Computed values

monoclinic ZrO2 in P21/c, Cl on O's site next to N on O's site, charge +1, spin 1/2, on the O site with 3 Zr at a mean 2.09 Å and the O site with 3 Zr at a mean 2.09 Å, about C1 symmetry, nucleus: O with 4 Zr at 2.19 to 2.31 Å, 2.89 Å from the atom with the most spin by PBEsol on HSE06 geometries (remark: this charge is never the stable one) => isotropic ¹⁷O hyperfine coupling a -5.61 MHz, axial ¹⁷O hyperfine coupling b (A∥ = a + 2b) -3.23 MHz, quadrupole coupling eQVzz/h of ¹⁷O 0.75 MHz, net spin on the atom (in its Voronoi cell) 0.021 electrons
5-atom niobium nucleus on the clean GaAs(110) surface, unreacted adsorbed state by DFT (PBEsol) (remark: the same calculation in r2SCAN+rVV10 missed its lab check; an atom lies within the surface; rests on an intact structure that is metastable against reacting with the surface; the flat form isn't level) => energy of the heaped or upright form less the flat-lying form -1.36 eV
outward diffusion of Si at the Al-terminated γ-TiAl(110) surface, indices of the four-atom cell, 1.5 Si atoms/nm², from its most stable site up to 2.15 Å deep to that on the surface by r2SCAN+rVV10 on rescaled rev-vdW-DF2 geometries (remark: not checked against measurements; the slab may have a lower magnetic state; a whole plane shifted sideways, so it may depend on the slab's size; metastable, as a structure with a displaced host atom lies over 1 eV lower; a lower route may have been missed; the saddle leads to a state with a displaced host atom; not the effective barrier, as the route passes a lower minimum that would trap the atom) => energy of the saddle point relative to the starting site (without zero-point energy) 0.01 eV
GaN, Sc<sub>Ga</sub>–Cd<sub>Ga</sub> complex, charge 0, spin 1/2, about Cs symmetry, nucleus: Ga with 4 N at 1.93 to 1.95 Å, 1.95 Å from the atom with the most spin, mean of 2 alike by HSE06 hybrid DFT => quadrupole coupling eQVzz/h of ⁶⁹Ga 14.6 MHz, field-gradient asymmetry η 0.09, net spin on the atom (in its Voronoi cell) -0.006 electrons, net s spin on the atom (in its PAW sphere) -0.005 electrons, net p spin on the atom (in its PAW sphere) -0.009 electrons, net d spin on the atom (in its PAW sphere) 0.007 electrons
adsorbate-free W(110), F atom (in CF; bonded to C) of reacted CF3 (split into CF (on W) and 2 × F (on W)), adsorbate coverage of 0.88 per nm² by r2SCAN on r2SCAN+rVV10 geometries (remark: other products may be lower) => Bader charge of F (ground state) -0.66 e, Bader charge of F (with the core hole, counting its charge) 0.00 e, adsorbate's gain of Bader electrons with the core hole (which overstates the charge transfer) 0.79
reaction Ni(Me-amd)2(g) + 2 SiH(CH3)3(g) → Ni(s) + 2 [CH3][N]1[SiH]2[N]([CH3])[C]12[CH3](g) + 3 C2H6(g), Me-amd: N,N'-dimethylacetamidinate by ωB97M(2) with measured sublimation enthalpies (remark: the same calculation in ωB97M-V missed its lab check) => reaction enthalpy at 298 K 2.21 eV
AlN(0001) with 3/4 ML of F (1 ML = one per top-layer Al atom), surface F atom (bonded to Al, and to Zn of the adsorbate; 0.1 Å below the adsorbate-free surface's top heavy atom) beside intact adsorbed ZnEt2, adsorbate coverage of 1.00 per nm² by r2SCAN ΔSCF on r2SCAN+rVV10 geometries (remark: its lab check passed, but had no case like this; the slab has an unscreened polarization field; the slab's own field lowers the top's lines by roughly 0.55 eV against the substrate's; at best metastable, as a reacted form is lower; a bond of the surface opens) => core-level F 1s binding energy (from the vacuum level of the adsorbate-free surface, calibrated to one measured line) 691.74 eV
O vacancy with added S near the amorphous HfO<sub>2</sub>/amorphous In<sub>2</sub>O<sub>3</sub> interface, 2.4 Å deep in a-In<sub>2</sub>O<sub>3</sub>, measured from interface 1 by HSE06 hybrid DFT (remark: one site in one model) => net spin moment (charge state +3) 1 μB, length of the S atom's shortest bond, to O (charge state +3) 1.593 Å, intrinsic atomic orbital (IAO) charge of the S atom (charge state +3) 0.49 e, largest Hirshfeld spin of one atom, on S (charge state +3) 0.49 μB
MoP in P-6m2, La migration by the vacancy mechanism, on Mo's site, paired with a vacancy of Mo by optB86b-vdW on r2SCAN geometries (remark: not checked against measurements; a structure wasn't relaxed in its final electronic state; a saddle isn't fully relaxed; an upper bound; activation energies built on it missed their lab check) => migration barrier (within the (001) plane) 3.97 eV, upper bound on the migration barrier (in all three dimensions) 5.50 eV, top of the highest hop in which the guest moves (above the lowest guest-vacancy pair) 1.23 eV
TiSi in Pnma, S<sub>i</sub> diffusion, along [010], the fastest diffusion direction, p(H<sub>2</sub>S) = p(H<sub>2</sub>) = 1 bar, assuming a dilute solution and no compound formation by RPBE + harmonic transition-state theory on rescaled r2SCAN geometries and vibrations (remark: not checked against measurements) => log10 of the permeability in atoms/(m s) (100 °C) -42.8, log10 of the permeability in atoms/(m s) (400 °C) -15.1, log10 of the permeability in atoms/(m s) (800 °C) -2.1
monoclinic As<sub>2</sub>Se<sub>3</sub> in P2<sub>1</sub>/c, Cr<sub>i</sub>, μ<sub>i</sub> = μ<sub>i</sub>(pure element) for every species by r2SCAN+rVV10 with HSE06 band edges (remark: a lower state may be missing; not checked against measurements) => formation energy with Fermi level in mid gap 0.08 eV, most stable charge with Fermi level in mid gap 2 e
Hf in P63/mmc, Mo on Hf's site at the I2 stacking fault on (0001) by PBEsol on r2SCAN geometries (remark: not checked against measurements; a lower structure may be missing) => segregation energy (on the site nearest the fault plane, negative if bound) -0.139 eV
m-HfO<sub>2</sub>, Si<sub>Hf</sub>–Nb<sub>Hf</sub> complex, charge 0, spin 1/2, about C1 symmetry, nucleus: Si with 4 O at 1.64 to 1.72 Å, part of the defect, 3.81 Å from the atom with the most spin by HSE06 hybrid DFT (remark: the isotropic part lacks core polarization) => isotropic ²⁹Si hyperfine coupling a -0.85 MHz, axial ²⁹Si hyperfine coupling b (A∥ = a + 2b) -0.30 MHz
gas-phase reaction [Ca(NH2)2]2 → 2 Ca(NH2)2 by a collision-limit estimate on ωB97M-V//PBE0-D3(BJ) (remark: not checked against measurements) => log10 of an upper bound on the high-pressure rate constant in s⁻¹ (200 °C) -13.3, log10 of an upper bound on the high-pressure rate constant in s⁻¹ (300 °C) -7.7, log10 of an upper bound on the high-pressure rate constant in s⁻¹ (400 °C) -3.8
bixbyite In2O3 in Ia-3, Mg on In's site next to Si on In's site, charge 0, C1 symmetry, local vibrational mode: the 3rd highest of 6 found about its light atoms by RPBE at r2SCAN's lattice (remark: its lab check passed, but had no case like this; the structure may be metastable in r2SCAN; further local modes may be missing) => harmonic wavenumber 703 cm-1
Mo in Im-3m, cleavage through a sheet of interstitial H in the (100) plane, 5.03 H per nm² or 1 per 2 primitive cells of the plane, neutral cell, cut between atomic planes 1.58 Å apart by r2SCAN+rVV10 on r2SCAN geometries (remark: not checked against measurements; r2SCAN probably overstates the clean faces' magnetism) => relaxed work of separation (both faces together) 6.34 J/m²